Computed values

When In4 Ni1 Pd3 (#229) is calculated with DFT-HSE06 (remark: doubtful: it includes the strain energy of another functional's geometry), the mixing enthalpy with respect to Pm-3m PdIn and Pm-3m NiIn is 20.70 meV per atom.
When Ni3PdIn4 (Im-3m) is calculated with DFT-HSE06 (remark: doubtful: it includes the strain energy of another functional's geometry), the mixing enthalpy with respect to Pm-3m PdIn and Pm-3m NiIn is 24.03 meV per atom.
We ran DFT-HSE06 on NiPdIn2 (P4/mmm) (remark: doubtful: it includes the strain energy of another functional's geometry) and found that its mixing enthalpy with respect to Pm-3m PdIn and Pm-3m NiIn is 29.46 meV per atom.